{"compound": "La4ZnSe3", "space_group": "I4/mmm, no. 139", "method": "r²SCAN+rVV10", "absorption of a small sphere in water (400 to 700 nm) [μm²/μm³]": 27, "absorption of a small sphere in water (700 to 1350 nm) [μm²/μm³]": 9.9}